Compound  Symmetry  System  Theory  Remark  Result
α-Al2O3  -  O vacancy paired with substitutional Ga on the Al site, charge -1, spin 1/2, about C1 symmetry, nucleus: O with 4 Al at 1.85 to 2.01 Å, 2.95 Å from the atom with the most spin  HSE06  -  ¹⁷O A_iso -37.8 MHz; axial component of the ¹⁷O hyperfine tensor, (A∥ − A_iso)/2 -3.89 MHz; quadrupolar coupling constant χ of oxygen-17 2.44 MHz; quadrupole asymmetry parameter 0.60; net unpaired spin inside the atomic Voronoi polyhedron 0.033 electrons; atomic s spin population ρs (PAW sphere) 0.004 electrons
C  Fd-3m  Al on C's site next to Mg on C's site, charge 0, spin 1/2, about Cs symmetry, nucleus: C with 4 C at 1.50 to 1.56 Å, 1.5 Å from the atom with the most spin, mean of 2 alike  r2SCAN on HSE06 geometries  -  net unpaired spin inside the atomic Voronoi polyhedron 0.003 electrons
hexagonal Re  P63/mmc, #194  unsupported (0001) film with a thickness of 0.89 nm, made, 4-monolayer film, J ∥ [1-100], 300 K  PBEsol on rescaled r2SCAN geometries  not checked against measurements  ballistic conductance per unit width at E − EF = -0.2 eV 16.9 G₀/nm; ballistic conductance per unit width at E − EF = -0.1 eV 16.0 G₀/nm; ballistic conductance per unit width at E − EF = +0.1 eV 12.6 G₀/nm; ballistic conductance per unit width at E − EF = +0.2 eV 12.5 G₀/nm
α-cristobalite SiO2(101) with 4.9 single silanols per nm²  -  O atom (in CH5O3Si; bonded to O and Si) of the adsorbed product of the step O-SiH2Me* + O3 → O-SiHMe(OOOH)* (earlier: SiH3Me binds at O-H and loses H as H2), coverage 0.61 per nm²  HSE06 ΔSCF on r2SCAN+rVV10 geometries  not checked against measurements; the product may have lower forms  O 1s binding energy shift relative to O bonded to O in gas-phase O3 -3.04 eV
two-HF pathway for Si–O cleavage in the Si(OH)3-OSi(OH)3 model of SiO2 in aqueous solution  -  associative route in 1 M pre-associated etchant with 3 extra explicit solvent waters  LC-ωPBE-D3(BJ)/SMD//B3LYP-D4  this method missed its lab check  G(product complex) − G(separated reactants) at 25 °C 15.0 kJ/mol
TeZn  -  substitutional N on the Te site, charge state -1  PBEsol  -  on-site IFC of N (isotropic) 12.7 eV/Å²
interstitial C near the interface of amorphous Al2O3 on amorphous InGaZn4O7  -  3.5 Å into the amorphous InGaZn4O7 from interface 2, bonded to 3 O at charge +4, bonded to 1 In + 2 O at charge +2  HSE06  one site in one model; the glass itself may hold the carrier; includes a wider rearrangement of the stack; not converged with the cell's size; this method missed its lab check  E(+4/+2) − EV, with EV of amorphous InGaZn4O7 1.89 eV; separation between the amorphous InGaZn4O7 conduction-band edge and the +4/+2 trap level, EC − Et 0.58 eV; E(+4/+2) − EV, with EV of amorphous Al2O3 2.09 eV; separation between the amorphous Al2O3 conduction-band edge and the +4/+2 trap level, EC − Et 3.34 eV
amorphous In-Zn oxide (In:Zn = 1:1)  -  hydroxyl's H at interstitial H (charge +1)  r²SCAN  such values missed their lab check, which had only other elements; a learned potential made the glass; some sites aren't minima in HSE06; some sites include a lasting rearrangement of the glass  mean magnitude of the ²H quadrupolar coupling constant C_Q over 28 sites 0.215 MHz; ²H nuclear quadrupole coupling constant C_Q (absolute value, minimum over 28 sites) 0.087 MHz; unsigned quadrupolar coupling C_Q of the ²H nucleus, greatest value among 28 sites 0.295 MHz; standard deviation (1σ) of the magnitude of the ²H quadrupolar coupling constant C_Q over 28 sites 0.056 MHz; absolute ²H quadrupole coupling constant C_Q, averaged over the 9 sites where the attached O is coordinated by 2 In and 1 Zn 0.206 MHz; ²H NQCC magnitude abs(C_Q), averaged over the 8 sites where its O is bonded to 3 In 0.212 MHz